Simulation summary

| Formula | Functional | Remark | Result |
|---|---|---|---|
| Fm-3m NaI(110) on Pnma YAlO3(100) | r2SCAN+rVV10 | - | work of separation 0.567 J/m²; shortest distance across 2.27 Å; interface dipole -0.251 eV |
| PtCoO2(0001) (R-3m)/Ca4As2O(001) (I4/mmm) | r2SCAN+rVV10 | this method failed a lab check: work of separation | work of separation 2.75 J/m² |
| Pmc21 AlInN2(010) [wurtzite (10-10)] on Fm-3m BaO(100), fit 2 | r2SCAN+rVV10 | - | work of separation 1.02 J/m²; shortest distance across 2.17 Å; interface dipole 2.44 eV |
| ScAuSn(110) (F-43m)/MoTe2(0001) (P6_3/mmc) | r2SCAN+rVV10 | - | work of separation 0.577 J/m²; shortest distance across 3.02 Å; interface dipole 0.0533 eV |
| Fm-3m Mg2Si(110) on F-43m BN(110) | r2SCAN+rVV10 | - | work of separation 0.796 J/m²; shortest distance across 2.14 Å; interface dipole -1.13 eV |
| MoB2(01-12) (R-3m)/HfO2(101) (P4_2/nmc) | r2SCAN+rVV10 | this method failed a lab check: work of separation | work of separation 2.06 J/m² |
| P63/mmc LiO(10-12) on P42/mnm TiO2(100), fit 2 | r2SCAN+rVV10 | - | work of separation 1.89 J/m²; shortest distance across 1.88 Å; interface dipole -1.37 eV |
| Mg(0001) (P6_3/mmc)/SrSn(010) (Cmcm) | r2SCAN+rVV10 | - | work of separation 0.748 J/m²; shortest distance across 3.12 Å; contact potential 1.71 eV |
| Co(110) (Fm-3m)/CaWO4(112) (I4_1/a) | r2SCAN+rVV10 | this method failed a lab check: work of separation | work of separation 1.16 J/m² |
| SnSe2(0001) (P-3m1)/BiOBr(001) (P4/nmm) | r2SCAN+rVV10 | - | work of separation 0.208 J/m²; shortest distance across 3.63 Å; interface dipole -0.0183 eV |
| Au(111) (Fm-3m)/PrNbO4(22-1) (C2/c) | r2SCAN+rVV10 | this method failed a lab check: work of separation | work of separation 0.807 J/m² |
| WC(10-10) (P-6m2)/Co2FeSi(100) (Fm-3m) | r2SCAN+rVV10 | - | work of separation 5.95 J/m²; shortest distance across 2.03 Å; contact potential 1.34 eV |
| Pm-3m BaZrO3(100) on I-42d CdSnP2(100), fit 2 | r2SCAN+rVV10 | - | work of separation 0.582 J/m²; shortest distance across 1.65 Å; interface dipole -1.00 eV |
| Pm-3m TbHg(110) on Fm-3m BaF2(111), fit 2 | r2SCAN+rVV10 | this method failed a lab check: work of separation | work of separation 0.951 J/m² |
| P-6m2 NbN(10-11) on P63/mmc Ti3AlC2(0001) | r2SCAN+rVV10 | - | work of separation 3.80 J/m²; shortest distance across 2.58 Å; contact potential -0.848 eV |
| Pm-3m BaZrO3(100) on P63mc CdSe(10-10) | r2SCAN+rVV10 | - | work of separation 0.672 J/m²; shortest distance across 2.18 Å; interface dipole -2.57 eV |
| TlBr(110) (Pm-3m)/TiO2(112) (I4_1/amd), fit 2 | r2SCAN+rVV10 | - | work of separation 0.307 J/m²; shortest distance across 2.57 Å; interface dipole -0.876 eV |
| ZrSi(001) (Cmcm)/Cr2AlC(0001) (P6_3/mmc) | r2SCAN+rVV10 | - | work of separation 4.27 J/m²; shortest distance across 2.42 Å; contact potential -1.10 eV |
| P-3m1 BaMg2As2(0001) on F-43m LiZnP(110) | r2SCAN+rVV10 | - | work of separation 0.903 J/m²; shortest distance across 2.49 Å; interface dipole -0.296 eV |
| Pt(110) (Fm-3m)/Ag2MoO4(110) (Fd-3m) | r2SCAN+rVV10 | this method failed a lab check: work of separation | work of separation 1.87 J/m² |
| Pr2O2S(01-11) (P-3m1)/CuGaS2(101) (I-42d) | r2SCAN+rVV10 | - | work of separation 0.643 J/m²; shortest distance across 1.93 Å; interface dipole -0.866 eV |
| K2Pt(111) (Fm-3m)/MoTe2(0001) (P6_3/mmc), fit 2 | r2SCAN+rVV10 | - | work of separation 0.309 J/m²; shortest distance across 3.37 Å; interface dipole -1.29 eV |
| F-43m TiCoSb(100) on F-43m GaAs(100), fit 2 | r2SCAN+rVV10 | - | work of separation 2.59 J/m²; shortest distance across 2.32 Å; interface dipole -0.606 eV |
| Cmcm Ta3N5(110) on Cm ScAl3N4(010) [wurtzite (11-20)] | r2SCAN+rVV10 | - | work of separation 1.95 J/m²; shortest distance across 1.86 Å; interface dipole 1.37 eV |